BaBrI [F-43m, #216] was studied in PBEsol, where its volume equals 41.5 Å³/atom.
Within PET-OMat-S (machine-learned potential), ordered Si0.5Ge0.5 [P3m1, #156] is found to have a volume of 22.0 Å³/atom.
Within PBE, WZ GaAs is found to have a shear modulus (Hill average) of 38.85 GPa, a Young's modulus (Hill average) of 96.25 GPa, an energy relative to the zinc blende structure of 12.22 meV/atom, a Poisson's ratio (Hill average) of 0.239, a Vickers hardness (empirical estimate) of 5.867 GPa and a longitudinal speed of sound in a polycrystal of 4.755 km/s. When GaAs (F-43m) is measured, the shear modulus is 47 GPa (polycrystal, 298 K), the microindentation hardness is 7.06 GPa and the longitudinal speed of sound is 5.24 km/s. When GaAs (sphalerite, F-43m) is measured, the Poisson's ratio is 0.29. When GaAs (zincblende, F-43m) is measured, the Young's modulus is 120 GPa.
Within Stillinger-Weber (force field), ordered Cd0.5Zn0.5Se0.5Te0.5 [P3m1, #156] (-1.5% uniaxial strain parallel to [1-100]) is found to have an energy relative to the unstrained cell of 1.332 meV/atom and a uniaxial stress, positive in tension of -1.015 GPa.
PtNiSi [F-43m] was studied in r2SCAN (remark: without LO-TO splitting), where its highest zone-center phonon frequency equals 276 cm-1.
ordered Zr0.5Ti0.5O2 [Cm, #8] (-0.8% uniaxial strain parallel to [010]) was studied in GLLB-SC (remark: doubtful), where its hole mass (harmonic mean over directions) equals 5.331 m_e.
Within PBEsol, AuBiS2 [P-6m2, #187] (remark: doubtful) is found to have a mean distance from the Au site to its 2 nearest neighbours of 2.275 Å.
Within HSE06@PBE, ordered MgIn0.5Ga1.5O4 [R-3m, #166] (biaxially strained by +1.6% in the (0001) plane) is found to have a calculated smallest direct gap of 4.125 eV.
ordered Mg0.5Zn0.5O [P-3m1, #164] (-2.4% uniaxial strain parallel to [11-20]) was studied in r2SCAN, where its mean transverse strain equals 0.622 %.
Within PBE+D4, BiSe [P21/c] (remark: doubtful: it includes the strain energy of another functional's geometry) is found to have an energy relative to the P-3m1 structure of 149.5 meV/atom.
Within SCAN, FeCo2Ni [P2/m, #10] is found to have a density of states within about 0.2 eV of the Fermi level of 0.695 states/eV per atom, a mean Fermi velocity of 3.662 10⁵ m/s, a spin polarisation near the Fermi level of -61.24 % and a largest spin moment on one atom of 2.839 μB.
Within PET-MAD-S 1.6 (machine-learned potential), LaYP2 [P4/mmm, #123] is found to have a shear modulus (Hill average) of 53.89 GPa, a Young's modulus (Hill average) of 131.3 GPa, an elastic constant C11 of 143.2 GPa, an elastic constant C12 of 66.94 GPa, an elastic constant C13 of 21.75 GPa and an elastic constant C33 of 190.8 GPa.
bcc Fe [Im-3m, #229] (biaxially strained by -3% in the (001) plane) was studied in PBEsol, where its calculated band gap equals 0.00 eV. Measurements on unstrained Fe (Im-3m) find a band gap of 0 eV (a metal, no gap).
Mg2GeTiO6 [P4/mmm, #123] was studied in MACE-MPA-0 (machine-learned potential), where its lowest optical phonon at the zone centre (negative if imaginary) equals -226.6 cm⁻¹.
ordered Ga0.5In0.5N [P3m1, #156] was studied in r2SCAN, where its density equals 6.532 g/cm³, its mean distance to the nearest neighbour equals 1.998 Å, its lattice constant a equals 3.365 Å, its lattice constant c equals 5.510 Å and its mean distance from the In site to its 4 nearest neighbours equals 2.125 Å.
Within PBE, Zr2N2O [P1, #1] (-1.5% uniaxial strain parallel to [001]) is found to have a volume of 12.9 Å³/atom.
TiSSe [P-3m1] (at 2 GPa) was studied in LDA, where its density of states within about 0.2 eV of the Fermi level equals 0.288 states/eV per atom.
Within rev-vdW-DF2, ordered W0.5Mo0.5S2 [P-3m1, #164] is found to have a volume of 17.9 Å³/atom.
AlB5N6 [Amm2, #38] was studied in HSE06@PBE, where its calculated band gap equals 3.90 eV.
Within PW91, HgIn2As2Br2 [C2, #5] is found to have a calculated smallest direct gap of 1.102 eV.
Within optB88-vdW, Zn [Fmmm] is found to have a calculated band gap of 0.00 eV. In experiments on Zn (phase not stated), the band gap is 0 eV (a metal, no gap).
ordered In0.5Ga0.5S0.5Se0.5 [P3m1, #156] was studied in r2SCAN+rVV10, where its calculated smallest direct gap equals 1.090 eV.
ordered Sn0.25Si0.75 [P-4m2, #115] (cell parameters taken from GeSi3) was studied in GFN1-xTB (tight binding), where its lowest optical phonon at the zone centre (negative if imaginary) equals 28.87 cm⁻¹.
GeSi4C4Sn [P3m1] (-2% biaxial strain in the (10-10) plane) was studied in r2SCAN, where its lattice constant c equals 13.60 Å, its density equals 4.556 g/cm³, its mean distance to the nearest neighbour equals 1.912 Å, its shortest distance from C to its first shell of neighbours equals 1.837 Å, its longest distance from C to its first shell of neighbours equals 2.078 Å and its strain normal to the (10-10) plane equals 1.092 %.
Within PBEsol, Pt10PbSnSi2 [Pmmm, #47] (+1.8% [100]/[010] shear strain) is found to have a mean distance to the nearest neighbour of 2.535 Å, a shortest distance from Pb to its first shell of neighbours of 2.871 Å and a longest distance from Pb to its first shell of neighbours of 2.924 Å.
Within PBE, Pb2FeNbO6 [Fm-3m, #225] (magnetic moments reversed on every other (111) plane) is found to have a volume of 13.2 Å³/atom.
Within PBEsol, BaPbH6 [R-3m, #166] (P = 12 GPa) is found to have a change in volume of -19.80 %.
delta3-MoN (biaxially strained by +1.6% in the (0001) plane) was studied in r2SCAN, where its density of states within about 0.4 eV of the Fermi level equals 0.355 states/eV per atom, its energy relative to the unstrained cell equals 9.263 meV/atom and its mean in-plane stress, positive in tension equals 8.994 GPa.
Within LDA, Mn5Co3N2 [Pmm2, #25] (+1.2% [010]/[100] shear strain) (remark: doubtful) is found to have a net magnetic moment of 0.75 μB/atom.
Within r2SCAN, BiTaO2Se2 [Cmmm] is found to have a density of states within about 0.2 eV of the Fermi level of 0.312 states/eV per atom.
Within PBEsol, NbWMoSi6 [Fmm2, #42] (biaxially strained by +2.4% in the (001) plane) is found to have a density of states within about 0.2 eV of the Fermi level of 0.299 states/eV per atom, an energy relative to the unstrained cell of 24.31 meV/atom and a mean in-plane stress, positive in tension of 11.38 GPa.
LiPbSn [P63/mmc, #194] was studied in MACE-MPA-0 (machine-learned potential), where its formation energy equals -0.10 eV/atom.